Simulation summary

We ran rev-vdW-DF2 on MoOBr2* on the Si-terminated hexagonal MoSi2(10-11) surface and found that its Mo-O bond length within the adsorbate is 2.02 Å.